- Ge₂SSe₃ (space group C2), (100) plane strained biaxially by +2%, remaining dimensions unchanged: HSE06@PBE calculated smallest direct gap 2.708 eV
- In₂O₃ (space group P3₁21), biaxial ε∥ = +1%, (11-20) plane: r2SCAN+rVV10 electron effective mass 0.14 m_e [expt.: unstrained In2O3 (Ia-3): electron mass 0.3 m_e (density-of-states)]
- Pt₂Ni₆GeSi₇ (space group Pm), at 10 GPa: DFT-PBE density of states within about 0.4 eV of the Fermi level 0.282 states/eV per atom
- Ba₂CaSn₃O₉ (space group P-3m1): rigid-ion Morse (force field) elastic constant C44 87.62 GPa, Poisson's ratio (Hill average) 0.256, longitudinal speed of sound in a polycrystal 6.463 km/s, transverse speed of sound in a polycrystal 3.701 km/s, elastic Debye temperature 511.8 K
- SnSiO4 (space group P2): DFT-PBEsol hole mass (harmonic mean over directions) 5.372 m_e
- MnP-type PdGe: DFT-PBE longest distance from Ge to its first shell of neighbours 2.982 Å
- HfTaFe4 (space group P63mc), -0.75% biaxial strain in the (0001) plane: DFT-PBE density of states within about 0.4 eV of the Fermi level 1.145 states/eV per atom, spin polarisation near the Fermi level -11.77 %, largest spin moment on one atom 1.557 μB, mean in-plane stress, positive in tension -2.079 GPa
- Cu₂AuIn₂ (space group P3m1): PET-OMat-S (machine-learned potential) shear modulus (Hill average) 24.17 GPa, Young's modulus (Hill average) 66.00 GPa, elastic constant C11 110.4 GPa, elastic constant C12 78.42 GPa, elastic constant C13 46.82 GPa, elastic constant C33 172.5 GPa